First-principles data

When B₅N₃Sb₂ [Imm2] is calculated with mBEEF (remark: doubtful), the index of refraction at 589 nm is 1.217.
We ran DFT-PBEsol on B5N3As2 [Imm2] (remark: doubtful) and found that its index of refraction at 589 nm is 2.865.
When CsIO3 [Pmn21] is calculated with DFT-PBEsol, the index of refraction at 589 nm is 2.213, the extinction coefficient at 589 nm is 0.000 and the index of refraction at 193 nm is 1.927.